First-principles data

When GaSb (F-43m) with C on 3.12% of the Sb sites (5.5×10²⁰ cm⁻³) (periodic array of neutral dopants, at the undoped r2SCAN+rVV10 lattice, no spin-orbit coupling) is calculated with LAK on r2SCAN geometries (remark: the same calculation in HSE06 missed its lab check), the calculated hole-induced band gap change in the pristine host (jellium model, equal carrier density) is -0.005 eV, the absorption-edge blueshift for the pristine host with as many holes and a uniform compensating background is 0.466 eV, the optical effective mass of the undoped host with the same number of holes in a jellium background is 0.326 m_0 and the unscreened plasmon energy of the undoped host at matched hole density in a homogeneous neutralizing background is 1.52 eV.

We ran DFT (r2SCAN) on InAlP$_{2}$ (P-4m2) doped with zinc to 3.4×10²⁰ cm⁻³ (3.12% of the indium sites) (periodically doped ordered alloy, neutral impurities, r2SCAN cell parameters from before doping, excluding SOC) (remark: the same calculation in HSE06 missed its lab check) and found that its calculated hole-induced band gap change in the pristine host (jellium model, equal carrier density) is 0.014 eV, its optical effective mass of the undoped host with the same number of holes in a jellium background is 0.590 m_0 and its unscreened plasmon energy of the undoped host at matched hole density in a homogeneous neutralizing background is 0.892 eV.

We ran HSE06 on r2SCAN geometries on wurtzite CdS (P63mc) with an Al-for-Cd substitution level of 2.78%, 5.5×10²⁰ per cm³ (neutral dopants in a periodic supercell, lattice constants fixed at the undoped r2SCAN+rVV10 values, without SOC) (remark: this method missed its lab check) and found that its calculated band gap change of the undoped host at the same electron concentration in a jellium background is -0.070 eV, its optical bandgap increase of the undoped host with as many excess electrons in a homogeneous neutralizing background is 1.053 eV, its optical mass m$_{opt}$ with the donors replaced by host atoms and jellium at the same free-electron count is 0.354 m_0 and its bare plasma energy of the jellium-doped host at the same electron density is 1.47 eV.

When ZnSe (space group F-43m) doped with P to 1.4×10²¹ cm⁻³ (6.25% substitution of Se) (non-SOC calculation, ordered array of neutral impurities, host at its undoped r2SCAN lattice constants) is calculated with HSE06 on r2SCAN geometries (remark: this method missed its lab check), the calculated hole-induced band gap change in the pristine host (jellium model, equal carrier density) is 0.000 eV, the absorption-edge blueshift for the pristine host with as many holes and a uniform compensating background is 0.448 eV, the optical effective mass of the undoped host with the same number of holes in a jellium background is 0.691 m_0 and the unscreened plasmon energy of the undoped host at matched hole density in a homogeneous neutralizing background is 1.66 eV.